Simulation summary

A neutral P vacancy (site 1 of 3) in ordered Ta0.125Nb0.875As0.375P0.625 (No. 5) (relative to the pure elements, supercell of 32 atoms) was studied in r²SCAN+SOC, where its defect formation energy equals 4.61 eV. Within r2SCAN meta-GGA, a neutral W vacancy (site 2 of 2) in TaW3S8 (tantalum tungsten sulfide) (No. 44) (relative to the pure elements, supercell of 24 atoms) (remark: doubtful: it includes the strain energy of another functional's geometry) is found to have a defect formation energy of 5.23 eV. Within DFT (PBEsol), a neutral Cs vacancy (site 1 of 2) in Cs2AcLaS4 (cesium actinium lanthanum sulfide) (No. 10) (relative to the pure elements, supercell of 32 atoms) is found to have a defect formation energy of 3.58 eV. Within DFT-LDA, a neutral Cd-on-Zn antisite defect in ordered Mg0.4Cd0.2Zn0.4Se (No. 119) (relative to the pure elements, supercell of 30 atoms) (remark: doubtful: it includes the strain energy of another functional's geometry) is found to have a defect formation energy of 0.14 eV. A neutral Al vacancy (14-fold site) in Ti-Co-Al compound Ti2Co4Al3 (No. 164) (relative to the pure elements, supercell of 36 atoms) was studied in MACE-MPA-0 (machine-learned potential), where its defect formation energy equals 1.80 eV. A neutral H interstitial in Y10Ga3Sb3 (P-62m) (32-atom cell, from the pure elements) was studied in DFT (PBEsol), where its defect formation energy equals -0.97 eV. A neutral P-on-Ni antisite defect in NiSiP2 (No. 115) (relative to the pure elements, supercell of 32 atoms) was studied in r²SCAN+rVV10, where its defect formation energy equals 0.98 eV. A neutral Se-on-Sn antisite (site 2 of 4) in Sn4GeS4Se6 (P3m1) (45-atom cell, from the pure elements) was studied in r²SCAN+D3(BJ), where its defect formation energy equals 1.84 eV. A neutral Sr vacancy in BaSrBiAt (R3m) (28-atom cell, from the pure elements) was studied in BEEF-vdW (remark: doubtful: it includes the strain energy of another functional's geometry), where its defect formation energy equals 3.20 eV. A neutral Ti vacancy (site 2 of 2) in Ti4C2AsP (No. 187) (relative to the pure elements, supercell of 32 atoms) was studied in r2SCAN meta-GGA, where its defect formation energy equals 4.84 eV. Within HSE06 hybrid DFT, a neutral I vacancy in Cs3Au2I (cesium gold iodide) (No. 123) (relative to the pure elements, supercell of 24 atoms) (remark: doubtful: it includes the strain energy of another functional's geometry) is found to have a defect formation energy of 3.38 eV. Within HSE06 hybrid DFT, a neutral Ti vacancy (next to 4 Sb and 8 Ti) in Ti5In2Sb (I4/mmm) (32-atom cell, from the pure elements) (remark: doubtful: it includes the strain energy of another functional's geometry) is found to have a defect formation energy of 2.06 eV. Within DFT (PBEsol), a neutral H interstitial in Hf3Zr4N7 (C2/m) (42-atom cell, from the pure elements) is found to have a defect formation energy of 1.28 eV. A neutral Pd vacancy in Ca-Mg-Pd compound CaMg11Pd (No. 12) (relative to the pure elements, supercell of 52 atoms) was studied in r2SCAN meta-GGA, where its defect formation energy equals 2.46 eV. Within r²SCAN+rVV10, a neutral Ni vacancy (13-fold site) in Ni6In2N (P4/mmm) (36-atom cell, from the pure elements) is found to have a defect formation energy of 0.69 eV. Within r²SCAN+rVV10, a neutral Hf vacancy (site 3 of 3) in Hf6NbC7 (hafnium niobium carbide) (No. 166) (relative to the pure elements, supercell of 42 atoms) is found to have a defect formation energy of 10.18 eV. Within DFT (PBEsol), a neutral Pd vacancy (site 5 of 5) in ZrPd14In (P4/mmm) (32-atom cell, from the pure elements) is found to have a defect formation energy of 1.56 eV. A neutral Ba vacancy (site 2 of 2) in Ba-Pd-Au-Ag compound Ba6PdAu2Ag (No. 146) (relative to the pure elements, supercell of 30 atoms) was studied in r2SCAN meta-GGA, where its defect formation energy equals 1.62 eV. Neutral interstitial H in CuAsO4 (No. 82) (relative to the pure elements, supercell of 24 atoms) was studied in DFT-LDA (remark: doubtful: it includes the strain energy of another functional's geometry), where its defect formation energy equals -1.86 eV. Within r2SCAN meta-GGA, a neutral As-on-Ga antisite defect (site 6 of 6) in Ga6PAs4Sb (No. 8) (relative to the pure elements, supercell of 36 atoms) is found to have a defect formation energy of 2.22 eV. Within DFT (PBEsol), a neutral Ti vacancy in CuTiZrS4 (copper titanium zirconium sulfide) (No. 74) (relative to the pure elements, supercell of 28 atoms) is found to have a defect formation energy of 4.25 eV. A neutral Nb-on-W antisite defect (site 3 of 3) in NbW3S5Se3 (No. 156) (relative to the pure elements, supercell of 36 atoms) was studied in HSE06+D3(BJ) (remark: doubtful: it includes the strain energy of another functional's geometry), where its defect formation energy equals -0.96 eV. A neutral C vacancy (site 1 of 3) in GeSi2C2Sn (P1) (24-atom cell, from the pure elements) was studied in PET-OMat-S (machine-learned potential), where its defect formation energy equals -0.87 eV. Within HSE06 hybrid DFT, the neutral Ge self-interstitial in ordered Ge0.125Si0.875 (No. 115) (64-site supercell, μ_Ge at the Ge-rich limit) (remark: doubtful: it includes the strain energy of another functional's geometry) is found to have a defect formation energy of 4.75 eV.